Calculated properties

Zr2TaTiO8 (C222)
functional: r2SCAN
volume per atom: 14 Å3/atom

NbMoSSe3 (Pmm2)
functional: LDA
density of states N(E) averaged over approximately EF ± 0.4 eV: 0.516 states/eV per atom

IrO2 (Pa-3), F substitutional on O, 1 in every 16 substituted
functional: SevenNet-0 (machine-learned potential)
ΔE_sub: -0.2 eV

Cs2K2CdP2 (R-3m)
functional: HSE06
theoretical band gap: 1.4 eV

palmierite-type Sr3V2O8, Rh substitutional on Sr (10-fold site), 1 in every 6 substituted
functional: HSE06
theoretical width of the largest electronic gap close to EF: 2.603 eV
theoretical E_gap (HOMO-LUMO): 2.603 eV
net magnetic moment of the simulation cell (spin only): 3 μ_B
measured: undoped Sr3V2O8 (rhombohedral, R-3m): optical gap = 3.85 eV (fundamental absorption boundary, optical absorption)

K2Li3Br5 (C2/m), neutral Br vacancy (site 2 of 3), 30-atom cell
functional: PBEsol
avg. 1NN radial relaxation around the defect (+ outward, − inward): -0.075 Å
max. displacement of host atoms: 0.195 Å

Rh3Pt (Pm-3m), Fe substitutional on Rh, 1 in every 24 substituted
functional: HSE06
remark: doubtful: the cells may be in different spin or electronic states, so their differences needn't come from the stated change
ΔE_sub: -1.9 eV

In6GaBi (P4/mmm)
functional: r2SCAN
formation energy from the elements: 0.1 eV per atom

NbWS2Se2 (C2/m)
functional: r2SCAN+D3(BJ)
density of states N(E) averaged over approximately EF ± 0.4 eV: 0.458 states/eV per atom

YNi2CuGa4 (R-3m)
functional: PBEsol
compression modulus: 113 GPa

CdHg2ZnTe4 (R3m), neutral Hg-on-Te antisite (next to 3 Cd and 1 Hg), 32-atom cell
functional: HSE06
theoretical width of the largest electronic gap close to EF: 0.761 eV
theoretical E_gap (HOMO-LUMO): 0.761 eV

MoPd6Al (P4/mmm), neutral Al vacancy, 32-atom cell
functional: PBEsol
density of states N(E) averaged over approximately EF ± 0.4 eV: 0.660 states/eV per atom
net magnetic moment of the simulation cell (spin only): 0.000 μ_B
highest spin moment of any atom: 0.000 μ_B

GaAl2P3 (P3m1), neutral P-site vacancy (next to 3 Al and 1 Ga), relative to the pure elements, supercell of 24 atoms
functional: PBEsol
energy of formation: 3.8 eV

SrZrCu10 (Pmmm), Zn substitutional on Cu (site 2 of 5), 1 in every 20 substituted
functional: HSE12
density of states N(E) averaged over approximately EF ± 0.4 eV: 0.364 states/eV per atom

TeSe2 (C2), sheet, 1L
functional: HISS
electron affinity (EA): 3.4 eV

PdNb2S6 (C2/m)
functional: r2SCAN+D3(BJ)-ATM
density of states N(E) averaged over approximately EF ± 0.4 eV: 0.129 states/eV per atom

TiNbCAs (P-3m1), N substitutional on C (next to 6 Nb), 1 in every 8 substituted
functional: r2SCAN+SOC
ΔE_sub: -0.5 eV

lautite (CuAsS)
functional: HSE06
density of states N(E) averaged over approximately EF ± 0.4 eV: 0.015 states/eV per atom

Ti4Al3, (0001) film, film thickness ~11 Å
functional: HSE06
theoretical band gap: 0.0 eV

Bi4Ta2O11 (P-1), Si substitutional on Bi (site 3 of 4), 1 in every 8 substituted
functional: PBEsol
remark: doubtful: the result may have an error that comes from the set-up or the analysis
doped-site bond distance d_avg, averaged over the 7 nearest neighbours: 2.270 Å

Mg3Zn4S2Se5 (R3m), neutral Zn vacancy (site 3 of 4), 42-atom cell
functional: HSE06
remark: doubtful: the moment doesn't fit the electron count, so bands are partly filled on this k-mesh
theoretical width of the largest electronic gap close to EF: 2.089 eV
theoretical E_gap (HOMO-LUMO): 0.000 eV
net magnetic moment of the simulation cell (spin only): 1 μ_B
highest spin moment of any atom: 0.329 μ_B

ordered W0.25Mo0.75SSe (P-6m2), neutral Mo-site vacancy (next to 3 S and 3 Se), 36-atom host supercell
functional: r2SCAN+D3(BJ)
avg. 1NN radial relaxation around the defect (+ outward, − inward): 0.017 Å
max. displacement of host atoms: 0.149 Å

ScAlNb2O8 (Cm), neutral O-site vacancy (site 3 of 8), 36-atom host supercell
functional: HSE06
remark: doubtful: the result may have an error that comes from the set-up or the analysis
highest spin moment of any atom: 0.628 μ_B

ordered Zn0.5Cd0.5SnO3 (R32)
functional: HSE06
optical transition energy (median): 10.43 eV